Calculated properties

compound; symmetry; method; computed band gap [eV]
Cs2Rb2TlBr5; C2; DFT-HSE06; 4.77